Crystal  Symmetry  Functional  Remark  ΔEf [eV per atom]  experiment
C2 Cr1 Ta1  P6̄  PBE  -  0.11  -
ordered ZnS₀.₅Se₀.₅  P6₃mc  PBE  -  -0.74  -
ZnCl2  I-42d  PBE+D3  doubtful: it includes the strain energy of another functional's geometry  -1.21  formation enthalpy = -1.435 eV/atom (α, 298 K)
Fe4Mn3Pt  P4/mmm  PBE  -  0.08  -
Na2TeO3  P-3  PBEsol  -  -1.51  Na2TeO3 (P21/c): formation enthalpy = -1003 kJ/mol
Bi2 Mg1 Sn1  R3m  AM05  doubtful: it includes the strain energy of another functional's geometry  0.06  -
ordered Mg₀.₅Zn₀.₅O  Pmn2₁  RPBE  doubtful: it includes the strain energy of another functional's geometry  -1.85  -
iron diantimonide (FeSb₂)  Pnnm  SevenNet-0 (machine-learned potential)  -  -0.07  formation enthalpy = -15.1 kJ/mol (298 K)
In2Ga2SSe3  P3m1  PBE+D3  doubtful: it includes the strain energy of another functional's geometry  -0.58  -
Al2 Co1 Cu1  Cmme  MACE-MPA-0 (machine-learned potential)  -  -0.39  -
ordered Hf₀.₇₅Zr₀.₂₅O₂  P4̄2m  PBEsol  -  -3.62  -
ordered BaTi₀.₅Hf₀.₅O₃  Fm3̄m  RPBE  doubtful: it includes the strain energy of another functional's geometry  -3.02  -
Ag1 Se1 Te2  I4/mmm  r2SCAN  -  -0.01  -
F3 H1 Mg1 Zn1  Cmcm  PBE  doubtful: it includes the strain energy of another functional's geometry  -2.25  -
Ba2 Ca1 Re1 S6  I4/m  PBEsol  -  -1.27  -
NbMo  Cmmm  PET-OMat-S (machine-learned potential)  -  -0.06  -